Relaxed structures from a DFT study of one triplet O2 molecule in amorphous As2Se3

They can include metastable forms, forms that only their symmetry keeps from distorting, and reference structures, such as a clean host or a free molecule. Many lattices were held, and may come from another functional. Learned potentials proposed many of the starting structures, and made any amorphous part.

A cell of the film with one added O2 (42 As, 2 O and 63 Se atoms, net moment 2 μB), relaxed in r2SCAN+rVV10:
107
Lattice="14.9012 -0.2211 -0.0206 -0.2177 14.3998 -0.0265 -0.032 -0.0269 14.0221" pbc="T T T"
As 11.002 9.765 0.122
Se 1.751 12 0.171
As 5.658 6.137 0.435
As 12.366 3.592 0.504
As 4.629 1.225 0.693
As 2.087 4.157 0.869
As 1.106 0.546 1.013
As 9.376 5.345 1.188
Se 1.306 6.426 1.389
Se 13.584 11.918 1.741
Se 6.363 10.69 1.851
Se 0.549 2.766 2.058
Se 4.118 3.739 2.236
Se 9.536 7.506 2.281
Se 8.341 2.512 2.389
As 4.002 10.468 2.377
As 8.719 12.616 2.443
Se 10.849 13.851 2.696
Se 3.442 0.036 2.759
As -0.154 10.264 2.805
As 7.202 7.487 2.867
As 6.679 0.927 3.04
Se 12.652 8.911 3.053
As 13.258 6.577 3.438
Se 4.094 8.284 3.418
As 10.532 2.742 3.455
Se 0.756 6.896 3.63
Se 9.357 10.668 3.77
As 3.389 2.096 3.945
As 7.132 9.757 3.935
Se 14.727 0.125 4.215
Se 7.448 13.541 4.249
Se 13.567 3.497 4.454
Se 3.839 11.503 4.561
Se 10.824 0.678 4.709
As 7.352 5.994 4.916
As 13.176 12.626 4.924
Se 5.61 1.93 4.953
Se 0.156 11.321 4.96
Se 10.043 4.292 5.22
As 4.233 9.36 5.625
Se 5.085 6.233 5.657
Se 12.846 6.722 5.805
As 13.797 1.554 5.866
As 12.281 4.446 6.226
Se 8.672 7.617 6.208
Se 1.95 9.07 6.389
Se 11.835 9.867 6.583
Se 1.124 2.311 6.816
Se 1.989 5.466 7.02
Se 2.368 13.476 6.993
As 8.527 1.025 7.142
As 4.967 4.21 7.069
Se 13.162 13.217 7.28
Se 5.686 11.837 7.534
Se 9.123 13.146 7.481
Se 7.332 4.011 7.557
As 13.584 10.872 7.917
As 7.202 8.206 8.036
Se 10.38 2.215 8.113
As 0.437 4.096 8.275
As 2.173 7.566 8.267
O 10.956 5.931 8.476
As 1.256 0.134 8.715
As 10.912 9.078 8.672
Se 8.648 10.018 8.715
As 3.9 12.819 8.736
Se 14.749 7.583 8.833
Se 6.97 0.802 9.002
As 7.356 12.856 9.055
Se 4.582 5.104 9.265
As 2.602 10.865 9.55
Se 3.026 1.597 9.606
O 10.899 5.567 9.65
As 6.882 4.706 9.864
Se 12.154 10.752 9.887
Se 13.221 1.277 10.015
Se 7.844 6.923 9.974
As 10.835 0.894 10.087
Se 0.874 12.39 10.237
Se 1.492 3.222 10.305
As 12.859 3.555 10.795
As 0.327 8.739 11.056
As 10.49 2.944 11.516
Se 4.069 10.832 11.509
As 4.023 7.521 11.704
As 9.298 12.071 11.746
Se 13.183 7.525 11.797
As 6.407 -0.041 11.998
Se 1.675 6.957 11.996
Se 9.907 8.797 12.208
Se 4.55 5.255 12.402
As 3.002 12.872 12.38
Se 8.063 10.178 12.661
Se 6.2 2.144 12.789
Se 14.057 3.612 12.858
Se 8.354 13.953 12.942
Se 14.212 -0.046 13.294
Se 2.579 1.398 13.361
Se 7.757 5.661 13.427
As 14.286 11.985 13.409
Se 11.112 12.103 13.377
Se 10.947 1.854 13.583
Se 11.176 5.518 13.671
Se 4.963 8.375 13.773
Se 13.114 8.566 13.913
Se 4.969 13.19 13.89

A cell of the film with one added O2 (42 As, 2 O and 63 Se atoms, net moment 2 μB), relaxed in r2SCAN+rVV10:
107
Lattice="14.9012 -0.2211 -0.0206 -0.2177 14.3998 -0.0265 -0.032 -0.0269 14.0221" pbc="T T T"
As 10.905 9.807 0.162
Se 1.714 12.115 0.222
As 12.249 3.788 0.375
As 5.478 6.106 0.436
As 4.588 1.296 0.672
As 1.961 4.234 0.928
As 1.035 0.616 1.013
As 9.189 5.366 0.981
Se 1.17 6.497 1.498
Se 13.551 11.934 1.748
Se 6.232 10.707 1.837
Se 0.395 2.821 2.046
Se 9.422 7.51 2.107
Se 8.405 2.417 2.345
Se 3.983 3.816 2.307
As 8.641 12.614 2.414
As 3.893 10.514 2.472
Se 3.427 0.068 2.704
As 7.097 7.506 2.722
Se 10.818 13.754 2.706
As 14.718 10.05 2.77
As 6.653 0.95 3.018
Se 12.6 8.955 3.058
As 10.613 2.596 3.42
As 13.171 6.631 3.541
Se 3.996 8.311 3.473
Se 9.267 10.653 3.714
Se 0.666 6.956 3.754
As 3.33 2.098 3.948
As 7.054 9.724 3.883
Se 7.376 13.538 4.227
Se 14.794 0.189 4.262
Se 13.57 3.531 4.559
Se 10.84 0.564 4.741
As 7.343 5.943 4.685
Se 3.926 11.516 4.672
Se 5.563 1.961 4.925
Se 0.247 11.371 4.905
Se 10.057 4.282 5.026
As 13.262 12.681 4.96
Se 5.134 6.195 5.564
As 4.271 9.343 5.69
As 13.872 1.59 5.948
Se 12.752 6.744 5.914
Se 8.806 7.555 5.851
As 12.162 4.457 6.256
Se 1.994 9.158 6.531
Se 12.129 9.89 6.51
Se 1.209 2.372 6.862
As 8.52 0.835 7.068
As 4.992 4.255 7.087
Se 2.084 5.555 7.104
Se 2.439 13.476 7.062
Se 7.36 3.748 7.271
Se 13.28 13.26 7.324
Se 9.15 12.973 7.453
Se 5.674 11.619 7.676
As 7.667 7.796 7.944
As 13.775 10.933 7.945
Se 10.328 2.131 8.016
As 0.549 4.151 8.341
As 2.186 7.63 8.389
As 11.202 8.981 8.558
Se 8.903 9.765 8.599
As 1.361 0.211 8.757
As 3.935 12.746 8.82
Se 6.972 0.631 8.945
Se 14.735 7.581 8.872
As 7.413 12.711 9.068
Se 5.068 5.299 9.25
Se 8.812 6.338 9.492
Se 3.159 1.654 9.628
As 7.317 4.438 9.599
As 2.561 10.87 9.68
Se 12.276 10.718 9.846
Se 13.259 1.489 9.924
As 10.919 0.899 10.013
O 5.946 8.896 10.093
Se 1.652 3.295 10.349
Se 0.889 12.479 10.316
As 12.73 3.74 10.7
O 6.499 8.201 10.951
As 0.147 8.732 11.125
As 10.411 2.942 11.414
Se 4.021 10.881 11.644
As 3.652 7.438 11.831
Se 12.944 7.575 11.772
As 9.325 12.161 11.757
As 6.384 -0.009 11.97
Se 1.333 6.901 12.178
Se 9.783 8.897 12.239
As 2.98 12.952 12.424
Se 4.298 5.202 12.465
Se 6.137 2.187 12.687
Se 8.008 10.363 12.708
Se 13.954 3.768 12.756
Se 8.366 14.078 12.879
Se 14.141 -0.005 13.306
Se 7.525 5.742 13.282
Se 2.518 1.486 13.375
Se 10.939 5.573 13.411
As 14.261 12.03 13.421
Se 11.102 12.151 13.425
Se 10.914 1.944 13.519
Se 4.699 8.331 13.847
Se 12.97 8.539 13.933
Se 4.961 13.287 13.93

A cell of the film with one added O2 (42 As, 2 O and 63 Se atoms, net moment 2 μB), relaxed in r2SCAN+rVV10:
107
Lattice="14.9012 -0.2211 -0.0206 -0.2177 14.3998 -0.0265 -0.032 -0.0269 14.0221" pbc="T T T"
Se 4.982 13.403 0.011
As 10.971 9.823 0.117
As 12.341 3.605 0.377
As 5.662 6.226 0.409
Se 1.745 12.161 0.37
As 4.606 1.446 0.638
As 1.841 4.343 0.728
As 1.085 0.725 1.139
As 9.261 5.388 1.188
Se 1.065 6.591 1.369
Se 13.526 11.844 1.823
Se 8.829 2.043 1.902
Se 6.268 10.707 1.871
Se 3.956 4.067 1.956
Se 0.445 2.942 2.076
Se 9.482 7.585 2.221
As 8.661 12.618 2.431
As 3.921 10.516 2.487
As 6.813 1.078 2.703
As 7.155 7.535 2.819
As 14.692 9.936 2.807
Se 10.904 13.614 2.798
Se 3.596 0.412 2.896
Se 12.552 8.896 3.088
As 10.769 2.467 3.34
As 13.092 6.548 3.466
Se 3.986 8.306 3.464
Se 0.593 6.851 3.667
Se 9.239 10.726 3.837
As 3.664 2.566 3.876
As 7.044 9.763 3.95
Se 7.345 13.69 4.119
Se 6.108 2.815 4.193
Se 14.798 0.106 4.278
Se 13.59 3.467 4.666
Se 3.941 11.51 4.695
Se 10.863 0.501 4.766
As 7.361 6.018 4.834
Se 9.976 4.142 4.856
As 13.271 12.576 4.948
Se 0.221 11.223 4.963
Se 5.089 6.181 5.585
As 4.282 9.321 5.689
Se 12.618 6.651 5.828
As 13.872 1.469 5.996
Se 8.661 7.683 6.082
O 5.382 0.122 6.172
As 12.021 4.377 6.212
O 4.563 0.984 6.485
Se 2.018 9.081 6.553
Se 12.036 9.778 6.577
Se 1.223 2.206 6.856
Se 2.052 5.455 7.04
As 8.431 0.866 7.092
As 4.98 4.2 7.065
Se 2.178 13.191 7.168
Se 13.196 13.154 7.319
Se 7.358 3.838 7.406
Se 9.019 12.974 7.4
Se 5.581 11.544 7.798
Se 10.311 2.104 7.958
As 13.709 10.832 7.953
As 7.411 8.009 8.121
As 0.553 4.008 8.286
As 2.194 7.5 8.368
As 11.081 8.931 8.638
Se 8.825 9.864 8.739
As 1.234 0.05 8.865
Se 14.747 7.495 8.862
As 3.825 12.706 8.876
Se 6.989 0.652 9.057
As 7.372 12.715 9.097
Se 4.833 5.184 9.248
Se 3.088 1.459 9.681
As 7.11 4.522 9.731
Se 8.393 6.57 9.776
As 2.526 10.847 9.837
Se 13.2 1.384 9.948
Se 12.245 10.631 9.891
As 10.829 0.918 9.997
Se 1.625 3.18 10.32
Se 0.814 12.42 10.487
As 12.762 3.681 10.637
As 0.228 8.708 11.076
As 10.426 2.99 11.383
As 3.936 7.553 11.726
As 9.292 12.09 11.701
Se 13.091 7.494 11.832
Se 4.035 10.908 11.751
As 6.375 -0.044 12.02
Se 1.598 6.968 12.068
Se 9.893 8.817 12.221
Se 4.519 5.309 12.409
As 2.979 12.987 12.545
Se 8.042 10.206 12.613
Se 6.184 2.19 12.659
Se 13.982 3.794 12.688
Se 8.343 13.957 12.915
Se 11.118 12.135 13.316
Se 2.486 1.5 13.384
Se 11.028 1.832 13.365
Se 7.734 5.755 13.364
Se 14.131 0.036 13.541
As 14.319 12.066 13.543
Se 11.058 5.505 13.647
Se 4.903 8.447 13.757
Se 13.053 8.571 13.923

A cell of the film with one added O2 (42 As, 2 O and 63 Se atoms, net moment 2 μB), relaxed in r2SCAN+rVV10:
107
Lattice="14.9012 -0.2211 -0.0206 -0.2177 14.3998 -0.0265 -0.032 -0.0269 14.0221" pbc="T T T"
As 8.668 5.236 0.048
As 5.235 6.33 0.082
Se 4.998 13.574 0.057
As 10.72 9.543 0.191
Se 1.757 12.424 0.494
As 4.609 1.561 0.768
As 2.028 4.445 1.133
As 1.04 0.88 1.214
Se 9.319 6.944 1.722
Se 1.4 6.71 1.867
Se 6.238 10.693 1.899
Se 13.524 11.756 1.878
Se 8.786 2.521 2.188
Se 0.353 3.105 2.152
As 8.703 12.52 2.169
Se 4.129 4.029 2.399
Se 10.861 13.677 2.463
As 7.109 7.331 2.59
Se 3.617 0.341 2.798
As 6.886 1.242 2.79
As -0.115 10.106 2.818
As 3.997 10.754 2.867
Se 12.665 8.769 3.096
As 10.914 2.537 3.413
Se 9.365 10.631 3.568
Se 4.007 8.493 3.712
As 13.289 6.5 3.754
As 7.217 9.562 3.799
Se 7.355 13.641 3.855
As 3.658 2.356 4.105
Se 0.763 6.963 4.105
Se 0.138 0.399 4.364
Se 10.973 0.385 4.576
As 7.397 5.853 4.618
Se 13.61 3.483 4.749
Se 5.953 2.182 4.841
Se 0.395 11.217 4.925
As 13.487 12.626 4.899
Se 10.114 4.084 5.042
Se 4.474 11.596 5.089
Se 5.222 6.124 5.603
Se 8.824 7.497 5.761
As 4.519 9.344 5.96
As 14.064 1.52 6.063
Se 12.746 6.625 6.11
As 12.112 4.326 6.418
Se 12.352 9.764 6.531
As 8.46 0.657 6.718
Se 1.364 2.44 6.911
Se 2.247 9.244 6.893
Se 8.784 12.681 6.928
As 5.196 4.262 7.239
Se 2.422 13.412 7.2
Se 2.321 5.591 7.294
Se 13.315 13.222 7.259
Se 7.553 3.699 7.398
Se 10.477 1.559 7.751
As 7.736 7.728 7.908
As 13.797 10.974 8.031
Se 5.537 11.265 8.232
As 0.675 4.196 8.407
Se 8.935 9.746 8.455
As 11.235 8.985 8.553
Se 6.961 0.518 8.652
As 2.575 7.621 8.653
As 1.399 0.26 8.869
As 7.495 12.644 8.937
As 3.915 12.805 9.015
Se 5.304 5.383 9.37
Se 9.036 6.369 9.4
Se 0.301 7.424 9.422
As 7.531 4.484 9.704
As 10.292 0.206 9.777
Se 3.212 1.651 9.764
Se 12.099 10.866 9.78
As 2.501 11.057 9.998
As 12.536 2.378 10.149
Se 1.643 3.25 10.44
Se 12.578 -0.058 10.473
Se 0.848 12.714 10.552
As 10.14 2.447 10.873
As -0.131 9.21 11.023
Se 12.838 7.651 11.683
Se 4.098 11.214 11.856
As 9.237 11.997 11.879
Se 13.558 3.408 11.999
As 3.3 8.176 12
As 6.383 0.122 12.054
Se 9.783 8.819 12.1
Se 3.497 5.786 12.455
O 0.472 6.034 12.491
Se 10.515 5.454 12.573
Se 7.114 6.352 12.595
Se 7.865 10.113 12.556
As 2.962 13.241 12.636
Se 6.244 2.343 12.659
Se 1.228 8.875 13.009
Se 8.303 13.911 13.03
Se 10.49 1.873 13.178
Se 2.473 1.735 13.509
O -0.034 5.612 13.54
Se 10.991 11.918 13.585
As 14.346 12.155 13.637
Se 14.041 0.111 13.679
As 11.864 3.744 13.688
Se 4.653 8.674 13.925
Se 12.8 8.308 13.956

A cell of the film with one added O2 (42 As, 2 O and 63 Se atoms, net moment 2 μB), relaxed in r2SCAN+rVV10:
107
Lattice="14.9012 -0.2211 -0.0206 -0.2177 14.3998 -0.0265 -0.032 -0.0269 14.0221" pbc="T T T"
Se 12.877 8.405 0.028
Se 4.966 13.466 -0.016
As 11.912 3.696 0.092
As 5.397 6.364 0.248
As 10.745 9.595 0.224
As 8.795 5.295 0.322
Se 1.727 12.236 0.393
As 4.559 1.455 0.691
As 1.84 4.279 0.926
As 1.005 0.7 1.196
Se 1.12 6.536 1.551
Se 9.431 7.049 1.941
Se 6.317 10.685 1.883
Se 13.513 11.808 1.873
Se 0.31 2.913 2.141
Se 3.963 3.981 2.2
As 8.682 12.615 2.327
Se 8.689 2.602 2.417
Se 10.849 13.765 2.637
As 7.182 7.391 2.726
As 4.005 10.679 2.676
Se 3.587 0.255 2.757
As 14.709 9.908 2.818
As 6.806 1.232 2.896
Se 12.578 8.818 3.114
As 10.848 2.608 3.58
Se 3.992 8.432 3.562
As 13.167 6.518 3.69
Se 9.356 10.707 3.684
Se 0.666 6.888 3.835
As 3.47 2.334 3.95
As 7.204 9.641 3.876
Se 7.321 13.685 4.032
Se 0.097 0.398 4.386
Se 10.958 0.463 4.751
Se 5.724 2.241 4.833
Se 13.668 3.513 4.771
As 7.406 5.914 4.761
Se 0.307 11.227 4.949
Se 4.297 11.574 4.901
As 13.414 12.659 4.941
Se 10.167 4.185 5.233
Se 5.168 6.168 5.597
As 4.468 9.331 5.8
Se 8.751 7.616 5.917
As 14.108 1.555 6.098
Se 12.817 6.701 6.074
As 12.253 4.407 6.483
Se 12.136 9.854 6.505
Se 2.19 9.205 6.713
As 8.529 0.766 6.84
Se 1.438 2.419 6.924
Se 8.985 12.831 7.12
Se 2.401 13.321 7.1
As 5.065 4.323 7.243
Se 2.173 5.652 7.321
Se 13.281 13.231 7.299
Se 7.418 3.739 7.38
Se 10.425 1.834 7.95
As 13.748 10.93 7.944
Se 5.637 11.306 8.028
As 7.669 7.776 8.07
As 0.746 4.079 8.504
As 2.299 7.723 8.616
As 11.181 8.998 8.568
Se 6.946 0.559 8.7
Se 8.887 9.774 8.652
As 1.42 0.134 8.822
As 3.937 12.715 8.878
As 7.494 12.693 8.976
Se -0.071 7.896 9.065
Se 5.205 5.401 9.394
Se 8.963 6.333 9.485
Se 3.291 1.415 9.742
As 7.424 4.462 9.703
Se 12.167 10.809 9.808
As 2.559 10.933 9.862
As 10.349 0.454 9.95
Se 0.861 12.545 10.42
Se 12.675 0.224 10.502
As 12.639 2.676 10.51
Se 1.829 3.082 10.463
O 1.121 5.796 10.982
As 14.695 9.041 11.08
As 10.207 2.638 11.178
Se 4.129 11.098 11.737
Se 12.896 7.598 11.807
As 9.246 11.992 11.874
As 6.36 0.049 12.004
As 3.471 7.971 11.957
O 0.548 5.907 12.078
Se 9.886 8.819 12.122
Se 13.675 3.38 12.541
Se 6.163 2.268 12.616
Se 3.739 5.63 12.63
Se 7.926 10.068 12.564
As 2.94 13.091 12.559
Se 7.293 6.341 12.786
Se 10.704 5.448 12.929
Se 1.36 8.633 12.885
Se 8.272 13.894 13.017
Se 10.493 1.856 13.421
Se 2.416 1.542 13.465
Se 14.041 0.006 13.616
Se 10.979 11.971 13.602
As 14.282 12.039 13.598
Se 4.732 8.67 13.886

A cell of the film with one added O2 (42 As, 2 O and 63 Se atoms, net moment 2 μB), relaxed in r2SCAN+rVV10:
107
Lattice="14.4986 0.0658 0.3982 0.066 14.5726 -0.5141 0.3982 -0.5143 14.3585" pbc="T T T"
Se 4.478 5.568 0.24
As 11.905 3.514 0.449
Se 7.665 3.273 0.52
Se 8.576 13.633 0.545
As 0.986 13.91 0.544
Se 12.479 7.046 0.914
As 0.073 5.89 1.022
Se 3.261 14.094 1.305
As 8.873 8.632 1.353
Se 0.326 11.709 1.417
Se 10.928 1.62 1.577
Se 2.738 3.331 1.586
Se 13.869 3.642 1.836
Se 10.172 10.564 1.794
Se 3.93 10.32 1.878
As 4.976 4.164 2.101
As 7.07 12.87 2.252
As 8.895 2.506 2.501
As 9.69 4.889 2.702
As 3.494 8.051 2.694
Se 6.875 8.55 2.856
Se 1.147 8.571 2.855
Se 5.951 0.424 3.204
Se 11.568 13.27 3.241
Se 0.161 6.494 3.36
As 5.438 10.497 3.73
Se 10.229 7.919 3.802
As 13.848 12.652 3.847
As 2.211 3.709 3.94
Se 7.617 5.248 3.881
As 2.219 -0.053 3.963
Se 4.106 5.183 4.198
Se 8.261 13.083 4.351
Se 11.262 4.658 4.497
As 8.128 7.521 4.717
Se 3.604 12.983 4.73
Se 13.124 10.581 4.839
Se 3.388 1.802 4.949
Se 13.618 1.757 4.871
As 11.214 2.287 4.899
Se 4.313 8.741 4.927
As 10.934 11.658 4.957
As 1.692 11.733 5.539
As 6.534 0.129 5.61
Se 7.694 2.227 5.769
Se 7.633 10.417 6.47
Se 11.153 13.325 6.733
Se 2.428 6.68 6.919
As 2.019 4.329 7.018
Se 0.711 13.388 7.055
As 6 11.975 7.217
As 13.672 2.09 7.259
Se 11.304 2.484 7.321
Se 11.005 6.706 7.349
Se 2.909 10.722 7.363
Se 14.116 4.476 7.475
Se 14.117 8.732 7.698
Se 8.087 4.836 7.783
Se 10.748 9.952 7.884
Se 7.561 13.727 7.967
As 8.076 2.441 8.154
Se 3.788 -0.077 8.335
As 7.798 8.919 8.414
As 12.088 11.889 8.42
As 0.86 7.156 8.688
As 2.378 12.751 8.691
Se 5.4 8.667 8.801
As 12.083 8.226 8.899
As 10.084 5.271 9.046
Se 5.894 2.489 9.154
Se 2.663 4.061 9.358
As 5.54 10.94 9.526
As 5.707 0.172 9.813
Se 2.202 8.618 10.068
Se 7.841 10.61 10.129
O 12.115 1.667 10.161
As 0.73 3.085 10.318
O 10.932 1.403 10.38
Se 10.973 12.74 10.383
Se 9.203 6.99 10.574
Se 14.217 10.971 10.658
Se 1.55 0.856 10.93
Se 4.855 5.785 10.997
As 13.188 13.08 11.338
Se 8.68 3.775 11.597
As 2.819 6.891 11.683
As 4.074 13.589 11.695
Se 12.118 5.128 11.799
As 6.093 7.531 12.149
Se 8.265 0.256 12.184
Se 1.327 3.878 12.516
As 9.847 5.69 12.504
Se 11.968 8.774 12.599
Se 1.963 12.733 12.653
Se 5.921 12.459 12.784
As 13.38 6.844 12.933
As 13.954 10.18 12.931
Se 4.599 1.185 13.038
Se 4.025 8.515 13.002
Se 13.109 1.462 13.111
As 9.532 2.096 13.095
As 0.967 1.555 13.196
Se 12.954 12.277 13.616
As 6.63 0.094 13.995
Se 7.97 9.468 14.011
As 9.829 10.986 14.014
Se 6.885 6.228 14.057

A cell of the film with one added O2 (42 As, 2 O and 63 Se atoms, net moment 2 μB), relaxed in r2SCAN+rVV10:
107
Lattice="14.4986 0.0658 0.3982 0.066 14.5726 -0.5141 0.3982 -0.5143 14.3585" pbc="T T T"
Se 4.431 5.488 0.14
As 11.842 3.496 0.43
As 1.007 13.909 0.528
Se 7.772 3.241 0.591
Se 8.542 13.611 0.574
Se 12.46 7.096 0.936
As 8.804 8.562 1.341
Se 3.285 14.08 1.293
As 14.543 5.97 1.379
Se 0.342 11.695 1.352
Se 2.664 3.258 1.519
Se 11.04 1.572 1.643
Se 13.812 3.666 1.795
Se 3.965 10.311 1.822
Se 10.092 10.493 1.842
As 4.901 4.085 2.007
As 7.011 12.883 2.271
As 8.976 2.387 2.561
As 3.465 8.053 2.629
Se 1.118 8.577 2.775
As 9.766 4.759 2.887
Se 6.845 8.435 2.884
Se 11.538 13.178 3.14
Se 5.957 0.457 3.25
Se 0.163 6.494 3.321
As 5.455 10.441 3.691
Se 10.242 7.837 3.812
As 13.828 12.616 3.776
As 2.22 -0.086 3.945
As 2.143 3.69 3.87
Se 7.636 5.161 3.929
Se 4.044 5.156 4.076
Se 8.216 13.01 4.369
Se 11.275 4.508 4.745
As 8.158 7.443 4.742
Se 3.642 12.977 4.702
Se 13.132 10.546 4.788
Se 3.311 1.811 4.947
Se 4.24 8.742 4.879
As 10.93 11.605 4.907
Se 13.651 1.653 5.039
As 11.244 2.149 5.196
As 1.727 11.727 5.497
As 6.548 0.099 5.656
Se 7.764 2.164 5.821
Se 7.557 10.333 6.509
Se 11.161 13.346 6.601
As 2.003 4.505 6.904
O 5.698 6.284 6.908
Se 2.284 6.871 6.865
Se 0.748 13.418 6.979
O 5.216 5.206 7.239
As 5.972 11.946 7.23
As 13.856 2.151 7.386
Se 14.113 4.564 7.413
Se 11.001 6.818 7.422
Se 2.902 10.729 7.35
Se 11.473 2.358 7.642
Se 8.345 4.708 7.79
Se 14.035 8.894 7.78
Se 7.582 13.675 7.949
Se 10.68 10.125 8.078
As 8.199 2.329 8.199
Se 3.826 -0.066 8.332
As 12.164 12.037 8.344
As 7.727 8.905 8.5
As 0.781 7.266 8.701
As 2.373 12.776 8.654
Se 5.327 8.7 8.902
As 12.021 8.356 8.999
As 10.259 5.273 9.107
Se 6.013 2.456 9.203
Se 2.705 4.092 9.215
As 5.494 10.986 9.571
As 5.755 0.139 9.818
Se 2.163 8.675 10.097
Se 11.246 13.392 10.118
As 0.769 3.149 10.208
Se 7.787 10.635 10.173
Se 9.208 6.911 10.635
Se 14.095 11.058 10.614
Se 1.574 0.924 10.85
Se 4.839 5.789 10.946
As 13.346 13.271 11.355
Se 8.845 3.685 11.628
As 2.808 6.904 11.649
As 4.057 13.604 11.671
Se 12.213 5.212 11.835
As 6.091 7.499 12.136
Se 8.26 0.213 12.203
Se 1.326 3.931 12.426
As 9.922 5.644 12.556
Se 11.921 8.847 12.645
Se 1.947 12.753 12.622
Se 5.869 12.472 12.812
As 13.866 10.323 12.915
Se 4.593 1.202 13.006
Se 13.037 1.569 12.96
As 13.396 6.967 12.979
Se 4.026 8.49 12.997
As 0.902 1.618 13.09
As 9.591 1.988 13.158
Se 12.82 12.402 13.568
As 6.602 0.102 13.998
Se 6.857 6.14 14.016
Se 7.898 9.436 14.057
As 9.771 10.948 14.068

A cell of the film with one added O2 (42 As, 2 O and 63 Se atoms, net moment 2 μB), relaxed in r2SCAN+rVV10:
107
Lattice="14.4986 0.0658 0.3982 0.066 14.5726 -0.5141 0.3982 -0.5143 14.3585" pbc="T T T"
Se 5.706 7.095 0.104
As 1.297 13.28 0.132
Se 9.008 13.354 0.074
As 11.184 3.601 0.269
Se 3.818 5.654 0.368
Se 7.128 3.627 0.46
O 4.562 10.43 0.471
Se 0.583 11.03 0.844
O 5.432 11.225 0.819
Se 12.514 7.155 0.97
As 8.931 8.578 1.411
Se 10.509 10.378 1.401
Se 3.247 13.629 1.508
Se 10.209 1.843 1.594
As 14.416 5.803 1.561
Se 2.245 3.158 1.668
Se 13.347 3.56 1.863
As 4.512 4.015 1.928
As 8.059 12.651 2.174
As 8.259 2.899 2.512
Se 6.23 14.283 2.665
As 9.26 5.174 2.757
Se 7.098 9.321 2.822
Se 12.364 13.208 2.768
As 3.59 7.941 3.137
Se 3.188 10.372 3.395
As 14.415 12.078 3.355
Se 1.198 8.101 3.479
Se 9.394 14.071 3.643
Se 10.225 8.075 3.778
As 2.104 -0.029 3.944
Se 14.473 6.121 3.936
Se 7.293 5.73 3.979
As 2.081 3.498 4.093
Se 3.943 5.025 4.127
Se 11.017 4.715 4.351
Se 13.226 10.338 4.486
As 11.261 11.847 4.456
Se 3.627 1.72 4.642
As 8.026 8.039 4.628
Se 13.419 2.112 4.899
As 10.99 2.378 4.91
Se 3.291 13.202 5.071
As 7.25 -0.014 5.34
Se 4.559 7.944 5.37
As 4.415 10.339 5.462
Se 7.407 2.408 5.571
As 1.345 12.174 6.053
Se 11.524 13.404 6.349
Se 7.883 11.202 6.368
Se 2.318 5.899 6.962
Se 11.248 6.654 7.125
As 13.297 1.717 7.282
Se 14.27 8.569 7.311
Se 2.693 10.604 7.273
As 6.15 12.528 7.34
Se 11.007 2.434 7.376
Se 10.933 10.022 7.395
As 1.807 3.606 7.454
Se 8.209 5.084 7.51
Se 0.732 13.819 7.794
As 7.974 2.712 7.944
As 7.997 9.344 7.965
As 12.373 11.878 7.993
Se 13.941 3.885 8.185
As 0.629 6.858 8.414
Se 5.575 9.041 8.354
Se 7.58 14.162 8.438
Se 3.886 0.342 8.477
As 12.197 8.322 8.556
As 10.178 5.378 8.86
Se 5.941 3.065 9.127
As 2.59 13.43 9.277
As 5.76 11.153 9.472
Se 2.597 3.629 9.761
Se 1.929 8.287 9.855
Se 11.277 12.798 9.93
As 5.683 0.816 10.007
Se 8.065 10.711 9.952
Se 9.443 7.291 10.224
Se 14.574 11.109 10.299
As 0.782 2.372 10.666
As 13.44 13.131 11.021
Se 4.698 5.986 11.072
As 2.38 6.504 11.46
Se 1.812 0.35 11.609
Se 8.617 4.378 11.577
Se 12.164 5.177 11.848
As 4.579 13.55 11.774
Se 8.528 0.761 12.157
As 9.999 6.24 12.315
Se 12.453 8.706 12.266
As 14.386 10.201 12.54
As 5.259 7.807 12.566
Se 6.63 12.544 12.573
Se 3.005 11.846 12.71
Se 1.099 3.546 12.752
As 13.61 6.745 12.995
Se 12.614 1.403 13.229
As 9.263 2.765 13.192
Se 2.925 8.094 13.204
Se 13.225 12.19 13.261
Se 4.844 0.965 13.58
Se 8.316 9.111 13.576
As 10.137 10.618 13.572
As 7.101 0.1 14.083
As 14.743 1.717 14.38
